the cleavage of the Si–N bond in the silicon nitride model cluster Si(NH₂)₂(OH)-N(SiH₃)₂ by aqueous OH⁻ in the presence of N(CH₃)₄⁺ (associative route in 1 M pre-associated etchant with 3 extra explicit solvent waters) was studied in ωB97M-V/SMD//B3LYP-D4 (remark: this method missed its lab check; the change with temperature is unreliable; ωB97M-V's Si-N barriers are far below those from measured etch rates), where its Gibbs free energy barrier at 80 °C (largest rise from the reactants or any preceding minimum) equals 61.8 kJ/mol and its log10 of the pseudo-first-order Eyring rate constant per bond in s⁻¹ at 80 °C and 1 mol/L preassociated etchant equals 3.7.

the wet-etch step in which aqueous HF₂⁻ breaks the Ge-Si bond of the SiGe cluster model GeH₂F-SiH₃ (microsolvated by 3 extra waters, 1 mol/L etchant, associative route) was studied in ωB97M-V/SMD//B3LYP-D4 (remark: this method missed its lab check; the change with temperature is unreliable; rough, as its top isn't a saddle; ωB97M-V's barriers for Ge and SiGe are far above those from measured etch rates), where its Gibbs free energy barrier at 80 °C (largest rise from the reactants or any preceding minimum) equals 159.1 kJ/mol and its common logarithm of the transition-state theory (TST) rate per bond per second in 1 molar etchant at 80 °C equals -10.7.

Within ωB97M-V/SMD//B3LYP-D4, the aqueous cleavage of the Si-O bond of Si(OSiH3)2F-OSiH3 (a cluster model of SiO2) by acetic acid (3 further explicit waters, etchant at 1 mol/L, associative path) (remark: this method missed its lab check; the change with temperature is unreliable) is found to have a Gibbs free energy barrier at 80 °C (largest rise from the reactants or any preceding minimum) of 86.5 kJ/mol and a common logarithm of the transition-state theory (TST) rate per bond per second in 1 molar etchant at 80 °C of 0.1.

Within ωB97M-V/SMD//B3LYP-D4, the solution-phase Si-Si bond oxidation of SiH(SiH₃)₂-SiH₃ (Si cluster model, oxidizer: H₂O₂, solvent: water) (4 additional explicit water molecules, 1 M etchant, stepwise oxidation) (remark: this method missed its lab check; the change with temperature is unreliable) is found to have a Gibbs free energy barrier at 80 °C (largest rise from the reactants or any preceding minimum) of 145.9 kJ/mol and a common logarithm of the transition-state theory (TST) rate per bond per second in 1 molar etchant at 80 °C of -8.7.